{"formula": "β-Ga2O3", "sg": "C2/m, no. 12", "case": "B_{Ga}, B replacing tetrahedral Ga, relaxed off-site geometry, charge state 0", "xc": "r²SCAN + T-matrix", "remark": "not checked against measurements", "frequency of the lowest phonon-scattering resonance, sharp or broad, determined from scattering phase shifts [THz]": 5.8}
{"formula": "gas-phase dissociation LaCl3(PMe3)⁻ → LaCl3⁻ + PMe3", "xc": "ωB97M-V//ωB97X-D3(BJ)", "remark": "not checked against measurements", "fragmentation energy at 0 K [eV]": 0.54}
{"formula": "a-InGaZnO (In:Ga:Zn = 2:1:2)", "case": "O atom (bonded to 1 In, 1 Ga and 2 Zn; 3.34 Å from the defect) at an O vacancy (charge +2; the missing O was bonded to 2 In and 1 Ga; nearest metals Ga at 2.0 Å, In at 2.2 Å, In at 2.5 Å, Ga at 3.3 Å and Zn at 3.6 Å)", "xc": "r²SCAN", "remark": "not checked against measurements; a learned potential made the glass; includes a lasting rearrangement of the glass; without the cell's charged background, about 0.2 eV higher per unit of positive charge; with the core hole its sign may differ", "O 1s XPS binding energy shift (initial-state approximation) referenced to the mean of all O sites in the defect-free film [eV]": 0.30, "defect-induced initial-state shift in the O 1s binding energy of the same atom [eV]": -0.19}
{"formula": "amorphous In-Ga-Zn oxide (In:Ga:Zn = 1:2:1)", "case": "Ga atom (bonded to 4 O; 3.09 Å from the defect) at interstitial H (charge -1; as a hydroxyl; nearest metals Zn at 2.2 Å, Ga at 2.2 Å, In at 2.7 Å, Zn at 2.8 Å and Ga at 3.1 Å)", "xc": "HSE06 on r²SCAN geometries", "remark": "such values missed their lab check; a learned potential made the glass; metals trap two of the electrons, and in HSE06 such forms are almost never as stable as charge +1", "⁷¹Ga quadrupolar coupling constant C_Q [MHz]": 9.2}
{"formula": "zinc-blende GaP", "sg": "F-43m, no. 216", "case": "(O_{P}–Zn_{Ga}) defect complex, charge -1, spin 1/2, about Cs symmetry, nucleus: O with 2 Ga at 1.94 Å and 1 Zn at 2.12 Å, part of the defect, 2.75 Å from the atom with the most spin", "xc": "HSE", "remark": "this charge is never the stable one", "principal component of A(¹⁷O) with the smallest absolute value [MHz]": -168, "¹⁷O A-tensor eigenvalue of intermediate magnitude [MHz]": -168, "principal component of A(¹⁷O) with the largest absolute value [MHz]": -194, "core-polarisation term of the isotropic ¹⁷O HFCC [MHz]": 3.05}
{"formula": "hydroxylated monoclinic HfO2(-111) surface with terminal and bridging OH densities of 2.3 and 2.3 nm⁻², respectively", "case": "reaction O-H* + V(NMe2)4 → O-V(NMe2)3* + HNMe2 (first ligand exchange), surface supercell of 1.31 nm²", "xc": "r²SCAN+rVV10", "remark": "this method missed its lab check on barriers; a lower path may exist; the path ends above the lowest product, and the step's own rise may be far lower", "energetic span δE, max(Ej − Ei) with state j after state i, desorption included [eV]": 0.65}
{"formula": "H transfer from adsorbed CpH to the Al-terminated NiAl(100) surface to leave adsorbed Cp", "xc": "rev-vdW-DF2", "carbon-hydrogen distance in the activated complex (bond being broken) [Å]": 1.65, "ν‡ (magnitude of the imaginary frequency, fixed slab) [cm^-1]": 658, "transition-state net Bader charge of the adsorbate [e]": -1.50, "ΔZPE‡ (forward) [eV]": -0.14}
{"formula": "wurtzite ZnO", "sg": "P6_3mc, no. 186", "case": "N_{O}, 1 × 10^20 defects per cm^3, each with charge +1 and 2 unpaired electrons, no scattering by free carriers, mean over crystal directions", "xc": "PBEsol (partly with r²SCAN force constants) + T-matrix and Boltzmann transport", "remark": "the same calculation in r2SCAN missed its lab check on dopants that give free carriers; the defect's scattering is probably a little low; leaves out scattering by the defect's spin or reorientation; from a small supercell, whose images affect the defect strongly; sensitive to a small gap between the defect's levels", "κL reduction at 300 K [%]": 25, "extra thermal resistivity at T = 300 K [m K/kW]": 7.4}
{"formula": "hydroxylated (-111) face of monoclinic-phase ZrO2 bearing 4.5 bridging OH groups per square nanometer", "case": "N atom (bonded to 2 C and Si) of intact adsorbed SiH(NMe2)3, coverage 0.75 × 10¹⁴ cm⁻²", "xc": "HSE06 ΔSCF on r²SCAN+rVV10 geometries", "remark": "not checked against measurements; a bond of the surface opens", "shift in nitrogen 1s binding energy from that of nitrogen bonded to 2 C and Si in tris(dimethylamino)silane vapour [eV]": 0.07}
{"formula": "O vacancy in the near-interface region of Al-doped HfO2/SiO2 on Si(001)", "case": "0.8 Å into the amorphous SiO2 from interface 2, the first interface of SiO2 with HfO2, total charge 0, reaction: Si-Si + a free H atom → Si• + H-Si, or a bridge of H", "xc": "r²SCAN + transition-state theory with a kT/h prefactor", "remark": "one path at one site in one model; may include a change elsewhere in the stack; not checked against measurements", "base-10 logarithm of the reverse rate constant (s⁻¹) including zero-point energy at 125 °C": 3.3, "base-10 logarithm of the reverse rate constant (s⁻¹) including zero-point energy at 400 °C": 7.4}
{"formula": "slab model of the antipolar orthorhombic Pbca HfO2 (001) surface (free-standing, 6 cation layers)", "case": "Gd one cation layer below the outermost, 2 Gd-for-Hf substitution and 1 missing O per 52 Å² cell, nothing adsorbed, axes of the 10.0 × 5.2 × 5.0 Å cell", "xc": "one-shot HSE06 on r²SCAN+rVV10 orbitals and geometries", "remark": "the same calculation in r2SCAN+rVV10 missed its lab check; includes a move of the O vacancy to the surface; includes a rearrangement of a face with the dopants in the middle", "segregation energy E_seg relative to the centre of the film (negative if favourable) [eV per Gd]": -0.402}
{"formula": "reaction N2* → 2 N* on Al/Cu-terminated θ-CuAl2(101)", "xc": "optB88-vdW//rev-vdW-DF2", "remark": "not checked against measurements; the surface itself rearranges", "reaction energy at infinite separation of the adsorbed species [eV]": -2.72}
{"formula": "amorphous InGaZnO4 cooled from the melt at 3 K/ps", "case": "Zn atom (bonded to 5 O; 3.16 Å from the defect) at interstitial H (charge +1; as a hydroxyl; nearest metals Ga at 2.4 Å, Zn at 2.5 Å, In at 2.6 Å, In at 3.1 Å and Zn at 3.1 Å)", "xc": "HSE06 on r²SCAN geometries", "remark": "such values missed their lab check; a learned potential made the glass", "electric quadrupole interaction constant C_Q(⁶⁷Zn) [MHz]": -34.2}
{"formula": "a free-standing (101) film of 6 cation layers cut from tetragonal (P42/nmc) HfO2", "case": "indexed on a 3.6 × 3.6 × 5.2 Å cell, with 2 H2O taken up on each face, doped with 1 Al for Hf and 1 interstitial H per 45 Å² cell, dopants in the outermost cation layer at the face with the lower vacuum level before doping", "xc": "r²SCAN+rVV10", "remark": "not checked against measurements; the doped film is only metastable; sensitive to the arrangement of H", "mean Δ bond vector, doped vs undoped, cation layer 1 from the face with the higher undoped vacuum level [Å]": 0.07, "mean Δ bond vector, doped vs undoped, cation layer 2 from the face with the higher undoped vacuum level [Å]": 0.14, "mean Δ bond vector, doped vs undoped, cation layer 3 from the face with the higher undoped vacuum level [Å]": 0.21, "mean Δ bond vector, doped vs undoped, cation layer 4 from the face with the higher undoped vacuum level [Å]": 0.24, "mean Δ bond vector, doped vs undoped, cation layer 5 from the face with the higher undoped vacuum level [Å]": 0.20, "mean Δ bond vector, doped vs undoped, cation layer 6 from the face with the higher undoped vacuum level [Å]": 0.38}
{"formula": "free-standing rutile (P42/mnm) SnO2(110) slab with 6 cation layers", "case": "p(2×1) cell, clean slab", "xc": "r²SCAN+rVV10", "remark": "not checked against measurements", "layer-averaged cation Bader charge (cation layer 1 from the surface, mean of top and bottom) [e]": 2.52, "layer-averaged cation Bader charge (cation layer 2 from the surface, mean of top and bottom) [e]": 2.60, "layer-averaged cation Bader charge (cation layer 3 from the surface, mean of top and bottom) [e]": 2.60}
{"formula": "free-standing (001) slab of monoclinic (P21/c) ZrO2 with 6 cation layers", "case": "2×1, bare, 1 Y for Zr and 1 interstitial H per cell (54 Å²), dopants in the topmost cation layer", "xc": "r²SCAN+rVV10", "remark": "not checked against measurements", "average bond-vector change from doping in cation layer 1, counting from the doped side [Å]": 0.17, "average bond-vector change from doping in cation layer 2, counting from the doped side [Å]": 0.09, "average bond-vector change from doping in cation layer 3, counting from the doped side [Å]": 0.03, "average bond-vector change from doping in cation layer 4, counting from the doped side [Å]": 0.01, "average bond-vector change from doping in cation layer 5, counting from the doped side [Å]": 0.01, "average bond-vector change from doping in cation layer 6, counting from the doped side [Å]": 0.01}